Calculated properties

Compound; Space group; Case; Theory; Remark; Result; lab value
TiNb3O6; R-3; -; DFT (r2SCAN); -; "elongation of the equilibrium shape 1.48; flatness of the equilibrium shape 1; share of the equilibrium shape on its main form of face 99 %; mean surface energy of the equilibrium shape 0.92 J/m²; formation energy of a 5 nm particle -2.687 eV per atom"; -
TlHgSe; C2/m; -; hybrid DFT (HSE06); -; calculated band gap 0.87 eV; -
Hf2CoGe2; C2/m; (11-2) surface, no spin; DFT (r2SCAN); -; work function 4.16 eV; -
LaGaTe2; Cmcm; -; r2SCANh; -; formation energy -1.30 eV/atom; -
BaWO₄-II; -; -; DFT (r2SCAN); -; volume 14.8 Å³/atom; -
La₃Cu₃Zn; Cmcm; -; DFT (r2SCAN); -; volume 22.6 Å³/atom; -
BaSr₃Ag₄; Pm; neutral strontium vacancy (V_Sr); DFT (r2SCAN); -; change of the net moment by a vacancy 0.00 μB; -
NbTe₃; P2₁/m; -; rev-vdW-DF2; -; calculated band gap 0.00 eV; -
Na₂MgGeTe₄; I-42m; -; DFT (r2SCAN); -; energy of the cheapest swap of two unlike atoms 0.66 eV; -
CoGa35N36; P3m1; -; DFT (r2SCAN); -; volume 11.4 Å³/atom; -
NbFeAl; Cmcm; -; DFT (r2SCAN); -; "mean surface energy of the equilibrium shape 2.36 J/m²; flatness of the equilibrium shape 1; elongation of the equilibrium shape 1.03; sphericity of the equilibrium shape 0.97; formation energy of a 5 nm particle -0.034 eV per atom"; -
La₃AlC₃; Pmma; -; DFT (r2SCAN); -; magnetic moment 0.00 μB/atom; -
Mg₄CdSe₅; P3m1; silver-for-magnesium substitution (Ag_Mg); the study of a defect (r2SCAN+rVV10, against HSE06's band edges, with one trapped carrier's self-interaction removed); -; defect's formation energy in mid-gap, under the growth that favours it 0.33 eV; -
CaMgSi(102); Pnma; -; DFT (r2SCAN); -; surface energy 0.97 J/m2; -
CuAu3; I4/mmm; -; DFT (r2SCAN); -; formation energy -0.02 eV/atom; CuAu3 (phase not stated): formation enthalpy = -16.1 kJ/mol, or -0.0417 eV/atom (298 K)
Hf3Mn8Al; P3m1; -; DFT (r2SCAN); -; magnetic moment 0.00 μB/atom; -
Au₃In₂₀NbSe₃₂; Cm; -; r2SCAN+rVV10; the magnetic order is undecided; magnetic moment 0.00 μB/atom; -
Sc₃RuC₄(100); Immm; -; r2SCAN+rVV10; -; surface energy 2.52 J/m2; -
BiScO₄(110); I4₁md; -; DFT (r2SCAN); -; surface energy 1.16 J/m2; -
Cr; Pm-3n; -; DFT (r2SCAN); -; "elongation of the equilibrium shape 1; flatness of the equilibrium shape 1; mean surface energy of the equilibrium shape 3.74 J/m²; formation energy of a 5 nm particle 0.681 eV per atom; sphericity of the equilibrium shape 0.98"; Cr (bcc, Im-3m): mean surface energy = 2.32 J/m² (best value, extrapolated to 0 K)
Tl₂SnAs₂Se₆(0001); P-3; -; r2SCAN+rVV10; -; "semilocal electron affinity 4.17 eV; semilocal ionisation energy 4.92 eV"; -
Na₂Rh₁₂Si₇; P-6; -; DFT (r2SCAN); -; volume 14.5 Å³/atom; -
TiBe; Pm-3m; -; DFT-PBEsol; -; calculated band gap 0.00 eV; -
CdAs₂O₆; P-31m; germanium-for-arsenic substitution (Ge_As); the study of a defect in DD-RSH-CAM (on r2SCAN+rVV10's structures); -; "defect's acceptor level by DD-RSH-CAM, above the valence-band top 2.21 eV; defect's deepest level by DD-RSH-CAM, from the nearer band edge 2.21 eV"; -